- Mo(110), with half a layer of O in threefold hollows (2×1), surface Mo atom (bonded to H, O and 10 Mo, and to Si of the adsorbate; 1.1 Å below the adsorbate-free surface's top heavy atom) beside reacted trisilylamine (split into H6NSi3 (on Mo and O) and 3 × H (on Mo)), coverage 0.89 per nm²: r2SCAN ΔSCF on r2SCAN+rVV10 geometries (remark: its lab check passed, but had no case like this; other products may be lower) E_B(Mo 3d5/2) (E_F = 0, calibrated to one experimental line) 227.96 eV, Mo 3d5/2 core-level shift with respect to the substrate line 0.06 eV, initial-state component of the Mo 3d5/2 binding energy shift with respect to the substrate line 0.16 eV, final-state component of the Mo 3d5/2 CLS (referenced to the substrate line) -0.10 eV